Relaxed structures from a DFT study of a Ge vacancy near the interface of HfO2/SiO2 on Si0.75Ge0.25(001) strained to Si

They can include metastable forms and reference structures, such as a clean host or a free molecule. Learned potentials proposed many of the starting structures, and made any amorphous part.

A periodic cell (Ge21H4Hf33O130Si100, charge -2), relaxed in r2SCAN:
288
Lattice="10.8885 0 0 0 10.8885 0 1.0626 -0.3853 38.1647" pbc="T T T"
O 2.848 2.752 0.059
O 8.37 8.051 0.096
Si 9.506 9.216 0.249
Si 4.071 3.827 0.261
Si 2.06 7.047 0.337
Si 1.634 1.702 0.369
Si 7.243 6.929 0.445
Si 4.184 9.339 0.36
Si 7.525 1.713 0.562
Si 9.191 3.442 0.577
Si 0.293 8.11 1.53
Ge 2.889 0.014 1.556
Si 5.699 2.724 1.639
Ge 8.344 5.314 1.738
Si 3.087 5.461 1.666
Si 8.537 10.851 1.719
Ge 5.698 8.145 1.751
Ge 0.101 2.601 1.886
Si 4.343 1.326 2.98
Ge 1.588 4.149 3.025
Si 9.816 6.746 2.964
Si 1.557 9.519 2.994
Si 4.366 6.751 3.135
Si 6.954 4.028 3.165
Ge 7.166 9.517 3.166
Si 9.812 1.1 3.334
Si 5.672 -0.001 4.428
Ge 2.953 2.691 4.385
Si 0.227 5.487 4.419
Si 2.928 8.167 4.356
Si 8.38 2.633 4.467
Si 5.68 5.435 4.531
Ge 8.687 8.145 4.596
Si 0.268 10.567 4.695
Si 1.345 7.075 5.709
Si 1.572 1.328 5.789
Si 7.058 1.274 5.83
Si 4.215 4.138 5.786
Si 9.729 4.1 5.778
Si 7.059 6.825 5.809
Si 4.267 9.545 5.778
Si 10.532 8.769 6.425
Ge 5.607 2.716 7.138
Si 11.076 2.72 7.143
Ge 2.768 5.609 7.098
Si 5.66 8.203 7.15
Ge 8.551 10.68 7.124
Si 2.929 0.04 7.182
Si 8.408 5.501 7.178
Si 9.74 7.067 8.336
Ge 1.304 9.525 8.275
Si 9.671 1.384 8.509
Si 1.479 4.169 8.499
Ge 6.964 4.158 8.517
Si 4.246 6.868 8.494
Si 6.98 9.588 8.548
Si 4.247 1.403 8.566
Si 11.011 0.025 9.845
Si 11.006 5.604 9.79
Ge 2.809 8.248 9.804
Si 5.638 0.068 9.91
Ge 8.311 2.744 9.925
Si 2.892 2.852 9.854
Si 5.569 5.513 9.897
Si 8.325 8.201 9.878
Si 1.499 1.435 11.075
Si 9.66 4.223 11.184
Si 1.498 6.856 11.245
Si 6.935 6.874 11.233
Si 4.258 9.597 11.196
Si 4.258 4.155 11.316
Si 9.648 9.582 11.29
Si 6.957 1.381 11.367
Ge 2.897 0.157 12.464
Ge 11.003 2.737 12.459
Ge 8.279 5.524 12.644
Si 2.914 5.583 12.643
Si 11.043 8.223 12.628
Si 5.611 2.771 12.724
Ge 5.597 8.231 12.671
Si 8.298 0.011 12.755
Ge 1.513 4.113 13.841
Si 1.589 9.636 13.837
Si 4.238 1.367 14.035
Si 9.729 1.378 14.005
Si 9.693 6.892 14.039
Si 6.942 4.14 14.119
Si 4.183 6.943 14.143
Ge 6.974 9.555 14.287
Si 2.594 2.539 15.186
Si 10.863 5.249 15.189
Si 0.499 0.229 15.256
Si 8.669 3.011 15.28
Si 3.208 8.806 15.306
Si 5.8 5.792 15.404
Si 5.004 10.451 15.357
Si 8.197 7.872 15.585
O 1.526 1.419 15.735
O 9.768 4.142 15.797
O 7.011 6.787 15.88
H 0.734 5.854 16.308
O 8.139 2.237 16.638
O 3.034 3.328 16.552
O 11.137 10.306 16.686
H 5.235 -0.014 16.773
O 2.422 8.69 16.796
O 5.106 5.417 16.85
O 8.838 8.095 17.112
Si 1.224 9.408 17.632
Si 7.84 2.735 18.136
Si 2.569 3.407 18.087
O 6.442 3.552 18.097
O 1.044 4.001 18.227
O 10.004 5.944 18.18
Si 5.288 4.673 18.252
Si 9.745 7.537 18.331
O 11.168 8.303 18.362
O 2.656 1.938 18.744
O 9.2 3.491 18.653
O 3.798 4.246 18.777
Si 10.477 4.513 18.784
O 1.914 10.293 18.817
O 7.473 1.504 19.107
O 5.914 5.599 19.444
Si 2.034 0.779 19.654
O 8.981 7.771 19.792
O 11.425 1.3 20.051
O 6.651 10.09 20.145
Si 7.518 0.568 20.402
O 10.706 4.734 20.371
O 9.105 0.258 20.639
Si 6.366 5.195 20.944
O 2.895 0.585 21.015
Si 10.376 1.042 21.221
O 7.811 4.543 21.237
Si 9.177 7.998 21.381
Hf 5.988 8.8 21.453
O 5.268 4.162 21.591
O 6.363 6.661 21.671
O 7.042 1.239 21.792
O 3.235 5.764 21.826
O 10.34 8.956 21.78
Hf 9.704 4.471 21.97
O 10.017 2.422 22.075
O 4.14 8.234 22.06
O 9.304 6.584 22.236
O 7.833 8.572 22.217
O 2.834 3.148 22.323
Si 3.874 4.37 22.346
O 1.538 7.704 22.317
O 11.046 0.288 22.497
Si 3.001 7.188 22.537
O 5.389 10.272 22.73
Hf 3.126 1.034 22.918
O 11.277 4.812 23.307
Hf 0.682 9.24 23.294
O 2.579 9.962 23.447
Hf 7.565 6.629 23.487
Hf 6.564 0.852 23.679
O 4.879 1.945 23.736
O 1.585 1.814 23.895
O 3.828 4.6 24.006
O 6.457 5 23.982
Hf 10.427 1.542 24.12
O 8.846 4.863 24.115
O 8.398 1.973 24.168
O 3.332 7.205 24.212
O 5.868 7.605 24.215
Hf 1.835 3.827 24.333
Hf 4.432 9.193 24.285
O 11.451 7.828 24.827
Hf 10.416 6.03 24.892
O 8.714 7.444 24.949
O 10.631 10.602 24.898
O 6.22 10.143 25.043
O 3.714 0.319 25.232
Hf 7.492 3.601 25.175
Hf 5.03 5.914 25.151
O 10.993 3.065 25.424
O 1.368 5.477 25.626
O 6.566 1.666 25.695
Hf 4.528 2.181 25.878
O 2.709 3.006 26.059
O 5.576 3.999 26.092
Hf 2.149 7.308 26.176
O 3.71 8.761 26.193
O 6.694 6.258 26.491
O 3.748 6.01 26.671
O 8.602 9.759 26.685
O 9.783 5.989 26.77
Hf 6.816 -0.252 26.91
Hf 8.294 7.573 26.948
O 1.457 0.764 27.014
O 1.278 9.109 27.037
Hf 10.521 10.411 26.958
O 7.989 3.745 27.067
Hf 3.02 10.458 27.079
O 9.924 1.442 27.2
Hf 0.938 2.704 27.327
O 4.691 0.88 27.515
O 6.486 8.815 27.716
Hf 6.508 4.902 28.061
O 1.947 6.897 28.236
O 9.966 7.933 28.189
O 7.264 1.126 28.343
O 10.386 3.905 28.362
Hf 8.875 2.484 28.548
O 2.24 3.779 28.482
O 4.906 3.662 28.624
Hf 3.377 5.46 28.665
O 8.018 6.161 28.715
Hf 9.951 5.842 28.925
O 5.222 6.382 29.008
O 2.77 9.714 29.042
O 10.619 10.322 29.037
Hf 0.828 8.496 29.152
Hf 5.6 1.868 29.376
O 0.922 1.858 29.509
O 7.303 3.459 29.569
Hf 5.763 8.323 29.556
O 5.417 10.485 29.829
O 3.725 1.499 30.049
O 11.072 6.914 30.272
O 9.278 1.862 30.432
Hf 2.354 2.96 30.372
O 2.903 5.093 30.544
O 7.378 8.191 30.53
Hf 3.613 10.358 30.697
Hf 10.902 0.473 30.756
O 9.545 4.646 30.907
O 4.406 8.464 31.047
O 0.904 9.342 31.055
O 5.852 2.486 31.4
Hf 7.932 3.227 31.575
O 1.943 0.839 31.761
O 1.055 3.666 31.826
Si 10.576 4.482 32.138
Si 7.714 8.383 32.102
O 3.51 3.362 32.233
O 7.065 4.912 32.223
O 9.176 7.818 32.345
Hf 11.169 7.854 32.337
O 9.882 0.08 32.438
O 2.399 7.191 32.42
O 7.472 9.931 32.471
Hf 2.52 5.163 32.645
Si 4.836 2.576 32.686
O 7.807 1.679 32.781
O 11.239 5.796 32.79
O 6.504 7.569 32.916
O 3.197 9.814 32.854
O 4.259 1.081 33.008
Si 8.411 0.225 33.098
O 4.727 5.926 33.101
Hf 4.054 7.932 33.14
Si 2.74 0.454 33.158
O 9.749 3.572 33.232
Si 6.379 5.915 33.259
O 5.453 3.276 34.015
O 11.179 8.708 34.106
O 1.923 0.757 34.473
O 2.459 5.181 34.589
O 8.268 0.031 34.711
O 7.196 5.804 34.657
Si 9.985 3.403 34.913
O 3.413 7.594 34.973
O 11.523 2.862 35.203
O 8.797 2.456 35.415
O 9.633 4.879 35.448
O 9.257 7.432 35.38
O 3.5 2.502 35.46
Si 1.966 1.931 35.618
Si 5.129 2.756 35.561
Si 2.446 6.428 35.63
Si 10.746 8.114 35.553
O 6.21 1.519 35.669
Si 8.483 6.031 35.651
Si 7.822 1.19 35.759
O 11.817 6.94 35.85
O 5.467 3.75 36.795
O 10.819 9.176 36.792
O 1.875 1.242 37.066
O 2.872 5.871 37.079
O 7.849 5.969 37.129
O 8.16 0.713 37.242
H 5.913 9.502 37.307
H 10.766 3.418 37.398
O 4.16 7.834 38.009

A periodic cell (Ge21H4Hf33O130Si100, charge -2), relaxed in r2SCAN:
288
Lattice="10.8885 0 0 0 10.8885 0 1.0626 -0.3853 38.1647" pbc="T T T"
O 2.8 2.693 0.085
O 8.233 8.093 0.134
Si 4.004 3.795 0.277
Si 1.952 7.003 0.347
Si 9.42 9.207 0.262
Si 1.557 1.674 0.386
Si 4.021 9.319 0.375
Si 7.467 1.737 0.547
Si 7.149 6.925 0.464
Si 9.128 3.475 0.575
Si 5.631 2.705 1.649
Si 0.193 8.076 1.554
Ge 2.765 10.864 1.635
Si 3.013 5.436 1.682
Ge 5.516 8.096 1.733
Si 8.458 10.865 1.696
Ge 8.29 5.337 1.762
Ge 10.92 2.614 1.876
Si 4.251 1.316 2.993
Ge 1.518 4.133 3.047
Si 9.772 6.734 3.026
Ge 6.969 9.552 3.037
Si 6.887 4.036 3.149
Si 1.446 9.435 3.079
Si 4.215 6.739 3.216
Si 9.719 1.129 3.299
Si 5.553 -0.018 4.434
Ge 2.889 2.661 4.419
Si 8.313 2.652 4.447
Ge 8.374 8.124 4.412
Si 5.614 5.411 4.531
Si 0.197 5.459 4.481
Si 2.748 8.089 4.545
Si 0.162 10.631 4.675
Si 6.942 1.331 5.775
Si 4.237 4.059 5.804
Si 9.69 4.066 5.772
Si 7.007 6.773 5.828
Si 4.204 9.492 5.822
Si 1.533 1.275 5.854
Si 1.288 6.828 6.029
Si 9.694 9.213 6.097
Ge 2.902 5.478 7.147
Si 8.591 5.648 7.144
Si 2.864 -0.063 7.249
Ge 8.342 -0.014 7.154
Ge 5.641 2.738 7.176
Si 11.083 2.73 7.158
Si 5.656 8.185 7.175
Si 10.331 7.414 7.835
Ge 1.32 9.33 8.444
Si 9.736 1.373 8.529
Si 1.557 4.113 8.534
Ge 7.102 4.238 8.478
Si 4.301 6.835 8.546
Si 4.267 1.361 8.568
Si 6.989 9.558 8.584
Si 11.154 5.717 9.665
Si 8.568 8.232 9.711
Si 11.073 0.004 9.877
Si 5.692 0.079 9.928
Si 2.973 2.823 9.881
Ge 8.398 2.783 9.911
Si 5.693 5.528 9.908
Ge 2.955 8.252 9.918
Si 1.566 1.433 11.088
Si 9.778 4.317 11.088
Si 7.117 6.94 11.136
Si 4.353 4.164 11.31
Si 1.594 6.841 11.268
Si 4.378 9.612 11.265
Si 9.691 9.594 11.298
Si 7.035 1.411 11.354
Ge 11.084 2.805 12.417
Ge 2.967 0.162 12.487
Ge 8.387 5.56 12.594
Si 11.111 8.224 12.611
Si 5.692 2.784 12.722
Si 3.011 5.581 12.658
Ge 5.762 8.241 12.662
Si 8.371 0.044 12.76
Ge 1.593 4.126 13.847
Si 1.652 9.629 13.831
Si 4.319 1.385 14.041
Si 9.81 1.431 13.976
Si 9.773 6.905 14.036
Si 7.04 4.177 14.077
Si 4.295 6.963 14.118
Ge 7.066 9.585 14.306
Si 0.566 0.236 15.233
Si 2.661 2.541 15.186
Si 10.945 5.269 15.194
Si 8.747 3.045 15.268
Si 3.281 8.814 15.293
Si 5.888 5.806 15.389
Si 5.074 10.459 15.357
Si 8.275 7.888 15.583
O 1.609 1.404 15.728
O 9.847 4.165 15.806
O 7.089 6.804 15.883
H 0.814 5.876 16.315
O 8.183 2.271 16.615
O 3.077 3.336 16.556
O 11.19 10.305 16.659
H 5.297 -0.009 16.775
O 5.187 5.401 16.825
O 2.488 8.696 16.783
O 8.909 8.116 17.11
Si 1.283 9.415 17.611
Si 7.885 2.735 18.124
Si 2.609 3.424 18.088
O 6.476 3.534 18.116
O 1.085 4.016 18.23
Si 5.336 4.673 18.239
O 10.054 5.956 18.178
Si 9.806 7.55 18.331
O 11.233 8.312 18.355
O 9.238 3.501 18.645
O 2.692 1.961 18.758
O 3.84 4.27 18.764
Si 10.515 4.522 18.782
O 1.966 10.311 18.791
O 7.54 1.485 19.082
O 5.955 5.603 19.432
Si 2.065 0.788 19.645
O 9.035 7.782 19.788
O 0.558 1.291 20.036
O 6.675 10.09 20.135
Si 7.547 0.566 20.392
O 10.73 4.738 20.372
O 9.129 0.248 20.654
Si 6.381 5.193 20.939
O 2.917 0.586 21.011
Si 10.406 1.038 21.215
O 7.824 4.541 21.242
Si 9.196 7.998 21.382
Hf 6.001 8.8 21.439
O 5.275 4.165 21.58
O 6.37 6.657 21.668
O 7.054 1.244 21.773
O 3.243 5.765 21.824
O 10.345 8.964 21.804
Hf 9.72 4.47 21.967
O 10.04 2.419 22.067
O 4.154 8.233 22.06
O 9.318 6.582 22.233
O 7.842 8.564 22.204
O 2.84 3.15 22.316
Si 3.882 4.369 22.339
O 1.551 7.708 22.316
O 11.089 0.295 22.491
Si 3.013 7.19 22.536
O 5.416 10.262 22.721
Hf 3.129 1.039 22.914
O 11.286 4.814 23.309
Hf 0.7 9.243 23.299
O 2.599 9.963 23.446
Hf 7.572 6.623 23.48
Hf 6.577 0.854 23.663
O 4.887 1.939 23.725
O 1.596 1.822 23.903
O 3.838 4.595 24.002
O 6.463 4.997 23.984
Hf 10.438 1.546 24.11
O 8.853 4.861 24.113
O 8.408 1.975 24.159
O 3.341 7.203 24.211
O 5.878 7.601 24.216
Hf 1.845 3.832 24.336
Hf 4.447 9.193 24.281
O 11.457 7.829 24.829
Hf 10.419 6.031 24.891
O 8.716 7.441 24.947
O 10.637 10.608 24.893
O 6.224 10.147 25.039
O 3.718 0.322 25.237
Hf 7.498 3.599 25.175
Hf 5.035 5.914 25.151
O 10.993 3.066 25.423
O 1.37 5.478 25.629
O 6.571 1.669 25.687
Hf 4.529 2.18 25.869
O 2.711 3.011 26.064
O 5.58 4.001 26.096
Hf 2.153 7.31 26.178
O 3.713 8.762 26.191
O 6.69 6.262 26.495
O 3.75 6.009 26.672
O 8.605 9.757 26.681
O 9.781 5.987 26.77
Hf 6.818 -0.251 26.905
Hf 8.292 7.572 26.945
O 1.457 0.766 27.017
O 1.278 9.11 27.039
Hf 10.523 10.413 26.953
O 7.987 3.744 27.07
Hf 3.023 10.46 27.078
O 9.921 1.442 27.202
Hf 0.932 2.703 27.322
O 4.694 0.887 27.518
O 6.488 8.819 27.723
Hf 6.5 4.9 28.058
O 1.943 6.895 28.238
O 9.962 7.927 28.192
O 7.259 1.124 28.344
O 10.38 3.902 28.365
Hf 8.869 2.482 28.549
O 2.228 3.777 28.485
O 4.893 3.67 28.631
Hf 3.373 5.454 28.665
O 8.014 6.155 28.714
Hf 9.945 5.839 28.922
O 5.213 6.384 29.01
O 2.765 9.711 29.047
O 10.613 10.319 29.034
Hf 0.821 8.493 29.153
Hf 5.586 1.866 29.369
O 0.906 1.854 29.513
O 7.288 3.451 29.571
Hf 5.747 8.323 29.554
O 5.405 10.486 29.836
O 3.711 1.498 30.05
O 11.062 6.911 30.276
O 9.264 1.858 30.436
Hf 2.338 2.956 30.37
O 2.889 5.093 30.545
O 7.356 8.175 30.535
Hf 3.603 10.356 30.702
Hf 10.884 0.468 30.754
O 9.522 4.642 30.909
O 4.396 8.464 31.06
O 0.884 9.338 31.059
O 5.83 2.485 31.406
Hf 7.911 3.221 31.573
O 1.925 0.832 31.763
O 1.034 3.665 31.824
Si 10.554 4.478 32.137
Si 7.689 8.37 32.107
O 3.484 3.356 32.233
O 7.045 4.902 32.237
Hf 11.144 7.849 32.335
O 9.861 0.069 32.438
O 2.373 7.189 32.426
O 9.152 7.806 32.352
O 7.448 9.921 32.47
Hf 2.496 5.159 32.639
Si 4.811 2.572 32.687
O 7.786 1.671 32.78
O 11.215 5.792 32.792
O 6.483 7.559 32.928
O 3.175 9.807 32.867
O 4.234 1.077 33.016
Si 8.388 0.215 33.094
O 4.7 5.919 33.101
Hf 4.026 7.925 33.149
Si 2.715 0.448 33.162
O 9.729 3.566 33.233
Si 6.351 5.906 33.265
O 5.41 3.274 34.027
O 11.139 8.694 34.116
O 1.887 0.745 34.473
O 2.426 5.156 34.586
O 8.237 0.024 34.708
O 7.152 5.79 34.673
Si 9.949 3.394 34.911
O 3.383 7.563 34.984
O 11.481 2.845 35.218
O 8.754 2.453 35.408
O 9.214 7.414 35.4
O 3.456 2.483 35.476
O 9.595 4.866 35.455
Si 1.922 1.911 35.624
Si 5.083 2.741 35.566
Si 2.407 6.399 35.631
Si 10.707 8.092 35.556
Si 7.78 1.186 35.745
O 6.167 1.508 35.663
Si 8.442 6.012 35.663
O 11.779 6.919 35.849
O 5.406 3.723 36.816
O 10.771 9.138 36.811
O 1.823 1.214 37.07
O 2.796 5.82 37.088
O 7.808 5.939 37.145
O 8.113 0.72 37.234
H 5.744 9.53 37.342
H 10.722 3.453 37.406
O 3.981 7.842 38.002

A periodic cell (Ge21H4Hf33O130Si100, charge -1, net moment 1 μB), relaxed in r2SCAN:
288
Lattice="10.8885 0 0 0 10.8885 0 1.0626 -0.3853 38.1647" pbc="T T T"
O 2.846 2.805 0.089
O 8.295 8.186 0.134
Si 9.475 9.307 0.236
Si 4.047 3.905 0.263
Si 1.996 7.095 0.338
Si 4.054 9.435 0.328
Si 1.582 1.817 0.383
Si 7.195 7.031 0.444
Si 7.507 1.841 0.528
Si 9.141 3.619 0.533
Si 0.239 8.174 1.54
Ge 2.794 0.098 1.582
Si 5.67 2.808 1.638
Si 8.527 0.092 1.672
Si 3.062 5.545 1.691
Ge 5.579 8.233 1.684
Ge 0.074 2.852 1.84
Ge 8.3 5.442 1.776
Si 4.269 1.42 2.967
Si 9.813 6.831 3.016
Si 1.503 9.559 3.023
Ge 7.031 9.661 3.017
Ge 1.558 4.305 3.121
Si 9.782 1.337 3.211
Si 6.905 4.131 3.159
Si 4.313 6.856 3.165
Si 5.585 0.079 4.395
Ge 2.904 2.74 4.428
Si 8.347 2.758 4.445
Ge 8.408 8.194 4.398
Si 2.896 8.257 4.447
Si 0.246 -0.014 4.53
Si 5.632 5.502 4.542
Si 0.214 5.657 4.58
Si 6.931 1.433 5.744
Si 9.75 4.126 5.802
Si 4.219 4.156 5.811
Si 7.042 6.844 5.842
Si 4.263 9.612 5.829
Si 1.631 1.303 5.903
Si 9.737 9.547 5.851
Si 1.528 7.086 5.983
Ge 8.282 0.039 7.106
Si 0.216 2.719 7.156
Ge 5.572 2.75 7.159
Ge 2.87 5.538 7.201
Si 8.423 5.494 7.184
Si 5.646 8.205 7.163
Si 2.87 10.771 7.354
Ge 11.091 8.526 7.563
Si 4.275 1.329 8.545
Si 9.766 1.287 8.473
Ge 7.015 4.111 8.524
Si 1.534 4.094 8.554
Si 9.725 6.83 8.601
Si 4.298 6.862 8.561
Si 6.998 9.53 8.563
Si 11.094 10.522 9.557
Ge 2.877 8.358 9.801
Si 5.679 0.019 9.924
Ge 8.386 2.646 9.923
Si 2.926 2.723 9.868
Si 5.61 5.439 9.936
Si 11.095 5.455 9.938
Si 8.311 8.127 9.947
Si 1.531 1.153 10.911
Si 9.727 4.063 11.245
Si 1.602 6.849 11.24
Si 4.377 9.501 11.248
Si 4.286 4.059 11.321
Si 6.965 6.763 11.292
Si 9.718 9.483 11.262
Si 7.012 1.311 11.369
Ge 2.951 0.048 12.448
Ge 11.066 2.491 12.395
Si 2.964 5.51 12.639
Si 11.097 8.135 12.636
Si 8.359 -0.078 12.732
Si 5.657 2.695 12.73
Ge 8.347 5.409 12.677
Ge 5.67 8.132 12.734
Ge 1.553 3.963 13.743
Si 1.643 9.55 13.844
Si 4.276 1.284 14.021
Si 9.777 1.257 14.01
Si 9.762 6.795 14.049
Si 6.98 4.05 14.142
Si 4.22 6.854 14.166
Ge 7.053 9.47 14.3
Si 10.932 5.109 15.139
Si 2.635 2.463 15.174
Si 0.553 0.137 15.266
Si 8.715 2.906 15.277
Si 3.26 8.729 15.322
Si 5.062 10.373 15.343
Si 5.846 5.72 15.422
Si 8.266 7.787 15.596
O 1.565 1.346 15.719
O 9.823 4.034 15.764
O 7.07 6.71 15.873
H 0.864 5.665 16.241
O 3.045 3.285 16.526
O 8.202 2.138 16.639
O 11.195 10.225 16.694
H 5.288 -0.068 16.75
O 2.489 8.634 16.814
O 5.132 5.377 16.857
O 8.9 8.034 17.11
Si 1.283 9.34 17.656
O 6.501 3.515 18.028
Si 7.885 2.678 18.126
Si 2.604 3.341 18.075
O 10.06 5.88 18.142
O 1.087 3.942 18.236
Si 5.333 4.61 18.249
Si 9.801 7.469 18.336
O 11.229 8.226 18.366
O 9.243 3.437 18.636
O 2.685 1.862 18.706
O 3.848 4.159 18.76
Si 10.519 4.459 18.784
O 1.952 10.232 18.841
O 7.48 1.476 19.113
O 5.952 5.527 19.442
Si 2.065 0.734 19.66
O 9.033 7.708 19.786
O 0.568 1.263 20.045
O 6.673 10.061 20.148
Si 7.54 0.539 20.41
O 10.723 4.705 20.366
O 9.131 0.24 20.628
O 2.926 0.569 21.022
Si 6.385 5.162 20.958
Si 10.402 1.02 21.217
O 7.831 4.515 21.255
Si 9.209 7.969 21.377
Hf 6.003 8.781 21.464
O 5.282 4.137 21.605
O 6.375 6.637 21.661
O 7.069 1.212 21.797
O 3.256 5.749 21.832
O 10.363 8.942 21.765
Hf 9.726 4.451 21.977
O 10.04 2.403 22.067
O 4.15 8.223 22.051
O 9.334 6.562 22.242
O 7.859 8.54 22.201
O 2.844 3.136 22.33
O 1.552 7.686 22.321
Si 3.888 4.353 22.358
O 11.067 0.273 22.499
Si 3.017 7.176 22.538
O 5.412 10.256 22.736
Hf 3.136 1.028 22.93
O 11.291 4.802 23.311
Hf 0.697 9.226 23.291
O 2.592 9.949 23.45
Hf 7.582 6.616 23.482
Hf 6.578 0.844 23.685
O 4.893 1.938 23.735
O 1.594 1.808 23.904
O 3.84 4.586 24.018
O 6.467 4.995 23.99
Hf 10.438 1.534 24.119
O 8.858 4.854 24.118
O 8.41 1.971 24.169
O 3.348 7.197 24.213
O 5.882 7.602 24.2
Hf 1.844 3.821 24.343
Hf 4.444 9.186 24.288
O 11.46 7.824 24.829
Hf 10.425 6.027 24.894
O 8.72 7.44 24.945
O 10.637 10.599 24.902
O 6.218 10.145 25.056
O 3.713 0.328 25.23
Hf 7.503 3.598 25.18
Hf 5.039 5.916 25.153
O 10.998 3.06 25.428
O 1.374 5.475 25.631
O 6.575 1.669 25.7
Hf 4.535 2.189 25.876
O 2.714 3.007 26.071
O 5.584 4.004 26.103
Hf 2.154 7.311 26.18
O 3.713 8.765 26.192
O 6.691 6.275 26.496
O 3.755 6.016 26.676
O 8.602 9.767 26.685
O 9.787 5.997 26.771
Hf 6.82 -0.24 26.919
Hf 8.297 7.582 26.944
O 1.455 0.771 27.023
O 1.282 9.118 27.037
Hf 10.521 10.417 26.961
O 7.992 3.757 27.074
Hf 3.021 10.468 27.072
O 9.922 1.448 27.211
Hf 0.938 2.711 27.332
O 4.687 0.897 27.519
O 6.485 8.83 27.729
Hf 6.507 4.917 28.064
O 1.942 6.902 28.238
O 9.974 7.948 28.182
O 7.258 1.139 28.356
O 10.387 3.916 28.368
O 2.237 3.792 28.491
Hf 8.873 2.497 28.551
O 4.901 3.682 28.637
Hf 3.38 5.471 28.669
O 8.024 6.176 28.713
Hf 9.956 5.859 28.92
O 5.222 6.4 29.017
O 2.775 9.721 29.039
O 10.619 10.334 29.046
Hf 0.834 8.514 29.15
Hf 5.591 1.883 29.382
O 0.921 1.871 29.52
O 7.298 3.475 29.575
Hf 5.755 8.342 29.563
O 5.403 10.503 29.841
O 3.719 1.516 30.067
O 11.065 6.944 30.281
O 9.275 1.884 30.442
Hf 2.349 2.98 30.379
O 7.372 8.216 30.538
O 2.895 5.121 30.552
Hf 3.595 10.373 30.701
Hf 10.895 0.494 30.76
O 9.537 4.676 30.902
O 4.398 8.485 31.064
O 0.921 9.368 31.058
O 5.842 2.517 31.413
Hf 7.924 3.256 31.571
O 1.937 0.867 31.782
O 1.047 3.696 31.828
Si 10.569 4.515 32.129
Si 7.706 8.413 32.109
O 3.497 3.392 32.243
O 7.067 4.94 32.246
Hf 11.162 7.882 32.326
O 9.875 0.102 32.45
O 2.389 7.223 32.434
O 9.169 7.851 32.361
O 7.461 9.96 32.485
Hf 2.509 5.194 32.643
Si 4.827 2.613 32.695
O 7.801 1.712 32.789
O 11.23 5.826 32.791
O 6.497 7.6 32.925
O 3.2 9.849 32.877
Si 8.402 0.256 33.101
O 4.253 1.126 33.051
O 4.718 5.956 33.111
Hf 4.047 7.963 33.145
Si 2.739 0.489 33.175
O 9.74 3.606 33.225
Si 6.369 5.947 33.267
O 5.432 3.332 34.025
O 11.182 8.738 34.107
O 1.92 0.797 34.496
O 2.438 5.208 34.598
O 8.249 0.082 34.721
O 7.175 5.852 34.679
Si 9.966 3.454 34.895
O 3.407 7.617 34.991
O 11.496 2.905 35.213
O 8.772 2.522 35.414
O 9.623 4.933 35.431
O 9.247 7.486 35.405
O 3.477 2.561 35.492
Si 10.745 8.154 35.547
Si 1.943 1.986 35.619
Si 5.104 2.819 35.564
Si 8.476 6.08 35.648
Si 2.43 6.456 35.632
Si 7.796 1.256 35.742
O 6.184 1.583 35.685
O 11.806 6.981 35.878
O 5.437 3.819 36.805
O 10.817 9.224 36.79
O 1.834 1.326 37.089
O 2.836 5.893 37.098
O 7.864 6.011 37.145
O 8.134 0.8 37.239
H 5.769 9.623 37.283
H 10.694 3.652 37.368
O 4.021 7.936 37.998
